First-principles data

CH2C(CH)CH/MoSi2(10-11) (hexagonal phase, Si termination)
functional: RPBE//rev-vdW-DF2
remark: the same calculation in rev-vdW-DF2 missed its lab check
ΔEf [CH4(g)/H2(g) reference]: 4.94 eV

Ge(100)-(2×1), with one H on each dimer atom, etch step (*Ge)2(*GeH)GeH + HBr(g) → (*Ge)2(*GeH)GeBr + H2(g) (HBr replacing H), 1.28 nm² cell
functional: transition-state theory on RPBE//r2SCAN+rVV10
remark: r2SCAN+rVV10 missed its lab check on barriers; a lower path may exist
log10 of the forward rate per vacant site (s⁻¹) from the gas at a reactant partial pressure of 1 Torr and 25 °C: -16.9
log10 of the forward rate per vacant site (s⁻¹) from the gas at a reactant partial pressure of 1 Torr and 250 °C: -8.2
log10 of the forward rate per vacant site (s⁻¹) from the gas at a reactant partial pressure of 1 Torr and 600 °C: -3.4

bare, unpassivated (001) surface of the C54 polymorph of TiSi2, surface Ti atom (bonded to H and 8 Si, and to C and Zn of the adsorbate; 0.1 Å above the adsorbate-free surface's top heavy atom; one of 2 alike) beside intact adsorbed ZnEt2, coverage 0.64 per nm²
functional: r2SCAN+rVV10
remark: the thin slab distorts; the surface is metastable, as it has a lower form
bonded Ti–H distance: 2.10 Å
d_min(Ti–Si): 2.57 Å
length of the longest titanium–silicon bond: 3.03 Å
titanium–carbon bond distance to the adsorbate: 2.57 Å
titanium–zinc bond distance to the adsorbate: 2.76 Å

monoclinic ZrO2 (P21/c) alloyed with Al and Ta at 3.12% and 3.12% of the metal sites, respectively, stress-free, one quasi-random Zr30AlTaO64 cell
functional: r2SCAN+rVV10
⟨ε^S⟩, static relative permittivity: 20.0
smallest eigenvalue of the static εr tensor at zero strain change: 16.3
intermediate principal value of the clamped static dielectric tensor: 21.0
largest eigenvalue of the static dielectric tensor at fixed strain: 22.6